Computed values

Cd2MnTe3 in P3m1 by r2SCAN meta-GGA -> compression modulus 40 GPa
orthorhombic Cu2SiTe4Zn in No. 31 by r2SCAN meta-GGA -> r2SCAN electron-phonon coupling constant λ at a doping of 0.1 holes per atom 0.26, r2SCAN ωln for hole doping of 0.1 per atom 9.3 meV, anisotropic Tc at a doping of 0.1 holes per atom (r2SCAN) 0.0 K, r2SCAN superconducting transition temperature at a doping of 0.1 holes per atom 0.0 K
orthorhombic Ag2In2S5Zn in No. 20 by MPB, on r2SCAN with the gap of HSE06 -> shortest wavelength with anomalous dispersion in a waveguide 1032 nm
cubic Nb3W(111) surface in No. 225 by r2SCAN meta-GGA -> electron work function 3.8 eV
orthorhombic BaGa3Mg5(130) surface in No. 63 by r2SCAN meta-GGA -> surface formation energy 0.7 J m-2
CoSn(PO4)2 in C2/m by r2SCAN+U -> largest atomic magnetic moment 2.58 μ_B, μ0M 0.00 T, energy change from FM to the most stable non-FM ordering -1 meV per magnetic atom
orthorhombic In2O3 in No. 62 by HSE06 hybrid DFT -> calculated VBM–CBM gap 1.7 eV [expt.: In2O3 (cubic, Ia-3): band gap = 2.8 eV (direct)]
rhombohedral AlB6O18ScSr6 in No. 148 by harmonic phonons in HSE06 (as a correction to r2SCAN's) -> first moment of the normalized HSE06 phonon DOS 490 cm-1, zero-point vibrational energy calculated with HSE06 91.2 meV atom⁻¹, phonon ω_min over cell-doubling q (HSE06, < 0 if imaginary) 70 cm-1, highest phonon wavenumber from the HSE06 hybrid functional 1396 cm-1, rms vibrational amplitude of strontium along a single axis at 0 K with the HSE06 hybrid functional 0.0402 angstrom, HSE06 mean force constant of Sr 115.8 N/m
SrPd2Zn3 in P6/mmm by r2SCAN+rVV10 -> V/N 18 A^3/atom
Ga3AlN4 in Pm by r2SCAN with the gap of HSE06, with independent particles -> film extinction coefficient at 193 nm 0.34, thin-film refractive index (n) at λ = 193 nm 2.73
orthorhombic STi2 in No. 58 by DFT (PBEsol) -> ΔHf -1.2 eV per atom
Mg5Se4S in Immm by r2SCAN meta-GGA -> ΔHf -1.5 eV per atom
defect chalcopyrite CdIn2Te4 by an optimally tuned hybrid (PBE-based) -> short-range HFX fraction αSR (tuned) 30.4 %, Wannier spread Ω of the orbital used for tuning 3.54 Å²
monoclinic Bi2Mg3Te(131) surface in No. 12 by r2SCAN+rVV10 -> surface formation energy 0.4 J m-2
rhombohedral SiTe in No. 160, temperature: 300 by Boltzmann equation in r2SCAN+rVV10 (remark: without scattering by electrons) -> average lattice thermal conductivity at 300 K (r2SCAN+rVV10) 6.66 W m⁻¹ K⁻¹, lowest principal lattice thermal conductivity at 300 K from the phonon Boltzmann equation with r2SCAN force constants 5.36 W m⁻¹ K⁻¹, lattice thermal conductivity anisotropy ratio κ_max/κ_min at 300 K (BTE, r2SCAN) 1.36
orthorhombic AlN2Y in No. 26 by HSE06 hybrid DFT -> calculated direct gap Eg^dir 3.31 eV, mass per unit volume 4.34 g/cm³, signed distance to the hull of all other phases (positive above) 231 meV atom⁻¹